Computed values

At the optB88-vdW//rev-vdW-DF2 level, the reaction Co(tmeda)Cl2(g) + 6 SiH3Cl(g) → CoSi2(s) + tmeda(g) + 4 SiCl2(g) + 9 H2(g) (tmeda: tetramethylethylenediamine) (remark: this method missed its lab check, putting depositions too far uphill) shows an electronic reaction energy of 3.13 eV, a reaction free energy with each gas at 1 bar (200 °C) of -1.44 eV, a reaction free energy with each gas at 1 bar (300 °C) of -2.28 eV and a reaction free energy with each gas at 1 bar (400 °C) of -3.12 eV.

According to B2GP-PLYP-D3(BJ)//ωB97X-D3(BJ), the gas-phase dipolar dissociation e⁻ + CdH → Cd⁺ + H⁻ + e⁻ (remark: not checked against measurements) has a thermochemical threshold energy at 0 K of 8.95 eV.

According to HSE06 (partly with r2SCAN force constants) + T-matrix and Boltzmann transport, N on O's site in MgO (space group Fm-3m) (charge -1, no free-carrier scattering) (remark: the same calculation in r2SCAN missed its lab check on dopants that give free carriers; the defect's scattering is probably a little low) has a lattice thermal conductivity at 300 K (1e17 defects/cm³) of 54.9 W/(m K), a lattice thermal conductivity at 300 K (1e18 defects/cm³) of 54.8 W/(m K), a lattice thermal conductivity at 300 K (1e19 defects/cm³) of 54.5 W/(m K), a lattice thermal conductivity at 300 K (1e20 defects/cm³) of 52.0 W/(m K) and a lattice thermal conductivity at 300 K (1e21 defects/cm³) of 40.6 W/(m K).

At the HSE level, monoclinic (P21/c) HfO2 with La on 6.25% of the cation sites, Si on 3.12% of the cation sites and compensating vacancies on 1.56% of the O sites (stress-free, one quasi-random Hf29La2SiO63 cell) shows a mean static permittivity (at fixed strain) of 17.8, a lowest principal static permittivity (at fixed strain) of 15.0, a middle principal static permittivity (at fixed strain) of 18.2 and a highest principal static permittivity (at fixed strain) of 20.2.